With RPBE//rev-vdW-DF2, we obtain for SiH3OC(CH3)(CHC(CH3)(O)) on Mo(111) (remark: the same calculation in rev-vdW-DF2 missed its lab check on binding energies; a lower, chelated state may have been missed) an adsorption free energy in the harmonic approximation at 200 °C and 10 Pa of -0.37 eV, an adsorption free energy in the harmonic approximation at 300 °C and 10 Pa of -0.05 eV and an adsorption free energy in the harmonic approximation at 400 °C and 10 Pa of 0.26 eV.
With r²SCAN, we obtain for wurtzite AlN co-doped with Ca (8.33% of cation sites) and Si (8.33% of cation sites) ((0001) film at +2% biaxial strain, one quasi-random Al40Ca4Si4N48 cell) (remark: not checked against measurements) an ε_⊥^S (static, E ⊥ c) of 8.87 and an ε_33^S (static) of 10.33.
With transition-state theory on RPBE//r2SCAN+rVV10, we obtain for the reaction PH3(g) → PH2* + H* (dissociative adsorption) at the two atoms of one dimer (bare Ge and bare Ge) on clean Si(001)-2×1 capped by two atomic layers of Ge (2.36 nm² cell) (remark: r2SCAN+rVV10 missed its lab check on barriers) a log10 of the gas-surface reaction rate in s⁻¹ per free site at a reactant gas pressure of 1 Torr and 400 °C of -2.2, a log10 of the gas-surface reaction rate in s⁻¹ per free site at a reactant gas pressure of 1 Torr and 600 °C of -1.1, a log10 of the gas-surface reaction rate in s⁻¹ per free site at a reactant gas pressure of 1 Torr and 800 °C of -0.4, a log10 of the gas-surface reaction rate in s⁻¹ per free site at a reactant gas pressure of 1 Torr and 1000 °C of 0.1, a log10 of the rate constant in s⁻¹ from the adsorbed state at 400 °C of 5.8 and a log10 of the rate constant in s⁻¹ from the adsorbed state at 600 °C of 7.3.
With rev-vdW-DF2//r2SCAN+rVV10, we obtain for the reaction AlCl* + F* + SiCl4(g) → AlCl2* + SiFCl3(g) at a top Al atom (originally bonded to 3 N and 3 F) on AlN(0001), with three F for every four top Al atoms (1.33 nm² cell) (remark: not checked against measurements; the polar slab has an unscreened field) a reaction energy of the ligand's uptake of -0.51 eV.
Calculations on the aqueous conversion of [Y(NH3)(H2O)7]³⁺ (square antiprismatic, singlet) to [Y(NH3)(H2O)6]³⁺ (capped trigonal prismatic, singlet) (balanced by liquid water) with LC-ωPBE-D3(BJ)/SMD//B3LYP-D4 with no outer waters (remark: not checked against measurements) yield a Gibbs energy change under standard-state conditions at 25 °C of 5.6 kJ/mol.
With HSE06-D3(BJ)//r2SCAN+rVV10, we obtain for the reaction SiH4(g) + H* → SiH3* + H2(g) (exchange with a surface group; the molecule's Si atom gives one of its own H atoms to the leaving group, and takes the surface's) at a surface Si atom on H-covered Si(001)-2×1, strained by −1.5% in its plane (2.29 nm² cell) (remark: not checked against measurements) a surface reaction barrier from the adsorbed reactant, E_act of 2.45 eV, a relative energy of the transition state (zero = separated reactants) of 2.17 eV, an activation energy of the reverse reaction starting from the adsorbed products of 2.50 eV and an effective energy barrier including the desorption step (largest climb from any state to any later state) of 2.45 eV.
With r2SCAN+rVV10, we obtain for Ag on Mg(0001) in pseudomorphic registry a biaxial coherency strain relative to the film's own unstrained face-centered cubic (111) plane (positive in tension) of 10.2 %.
With PBEsol on r2SCAN+rVV10 geometries, we obtain for a freestanding polar orthorhombic (Pmn2_1) HfO2 (101) slab with 6 cation layers (indexed on a 3.4 × 5.1 × 3.8 Å cell, 1×2 cell, with 1 × (O²⁻ added on the positive face and O²⁻ taken off on the negative face) per 52 Å² cell) (remark: not checked against measurements) a total energy of the corresponding bulk phase relative to the bulk m-phase (P21/c) of 115.1 meV per cation.
With optB88-vdW//rev-vdW-DF2, we obtain for the elementary step cyclo[C(C(CH)(CH2))CCHC(CH2)CHCH]* + O* -> cyclo[C(C(C)(CH2))CCHC(CH2)CHCH]* + OH* on the Ru(10-15) surface (remark: not checked against measurements) a ΔE_r (each adsorbed species calculated separately) of 0.21 eV.
With PBEsol on HSE06 geometries, we obtain for a Fe-on-Al substitution (Fe_Al) in α-Al2O3 (space group R-3c) (charge +1, spin 1, about C1 symmetry, nucleus: O with 1 Fe at 1.87 Å and 3 Al at 1.88 to 2.03 Å, 1.87 Å from the atom with the most spin, the lower in isotropic coupling's size of 2 such) a ¹⁷O A_iso of -0.93 MHz, an anisotropic ¹⁷O hyperfine coupling constant b (A∥ = a + 2b) of 4.05 MHz, an e²qQ/h for ¹⁷O of -4.35 MHz and a Voronoi spin population of the atom of 0.046 electrons.
Calculations on aqueous Si–Si hydrolysis of the silicon model cluster Si(OH)2F–SiH3 (3 further explicit waters, in pure water, associative path) with LC-ωPBE-D3(BJ)/SMD//B3LYP-D4 (remark: this method missed its lab check) yield a Gibbs free energy barrier at 25 °C (largest rise from the reactants or any preceding minimum) of 99.8 kJ/mol and a log10 of the Eyring rate constant per bond (s⁻¹) in pure water at 25 °C of -4.7.
Calculations on a Zn atom (bonded to 5 O; 3.18 Å from the defect) at interstitial H (charge -1; as H on metal; nearest metals In at 1.8 Å, Zn at 2.0 Å, In at 2.8 Å, Ga at 2.9 Å and Zn at 3.2 Å) in amorphous oxide with a metal composition of In:Ga:Zn = 1:3:2 with r²SCAN (remark: not checked against measurements; a learned potential made the glass; usually not the lowest form at this charge; without the cell's charged background, about 0.2 eV higher per unit of positive charge; with the core hole its sign may differ) yield an initial-state Zn 1s core-level binding energy shift relative to the Zn average in the defect-free film of -0.51 eV and an initial-state Zn 1s core-level binding energy shift relative to the same atom in the defect-free structure of 0.13 eV.
Calculations on a C atom (bonded to H and 2 C; one of 4 alike) of intact adsorbed InCp on a-InGaZnO4 (6.9 OH/nm²) (coverage 0.86 per nm²) with HSE06 ΔSCF on r2SCAN+rVV10 geometries (remark: not checked against measurements; one small patch, and a learned potential made the glass; the surface is metastable, as it has a lower form; partly dissociated, with a bond stretched by over 18%) yield a core-level C 1s binding-energy shift (relative to C bonded to H, 2 C and In in gaseous InCp) of -1.27 eV.
Calculations on the gas-phase reaction BH3(py) → BH3 + pyridine (py: pyridine) with a collision-limit estimate on PBE0-D3(BJ) (remark: not checked against measurements) yield a common logarithm of an upper bound on the high-pressure-limit rate constant in s⁻¹ at 200 °C of 0.6, a common logarithm of an upper bound on the high-pressure-limit rate constant in s⁻¹ at 300 °C of 3.5 and a common logarithm of an upper bound on the high-pressure-limit rate constant in s⁻¹ at 400 °C of 5.6.
Calculations on the gas-phase dissociative ionization e⁻ + ZrCl2(NEtMe) → ZrCl2 + NEtMe⁺ (rearranged) + 2 e⁻ with ωB97M-V//ωB97X-D3(BJ) (remark: not checked against measurements) yield a thermochemical threshold at 0 K of 9.27 eV.
With r2SCAN+rVV10, we obtain for the band of the symmetric Si-C stretch of CH3 bonded to Si (mixed with the motion of the slab's own bonds; one mode per cell) at the reacting site after the step O-H* + SiMe3(NMe2) → O-SiMe2(NMe2)* + CH4 on amorphous SiO2 with 4.1 OH per nm² (1.5 nm² cell) (remark: such values missed their lab check in r2SCAN+rVV10; one small patch, and a learned potential made the glass; noisy force constants; the product may have lower forms; less sure, as it couples to atoms that were held) a ν̃_harm of 728 cm^-1.